{"compound": "C12H12CoN10O2S2", "space_group": "P21/c, No. 14", "method": "r2SCAN+rVV10", "calculated band gap E_g [eV]": 1.38}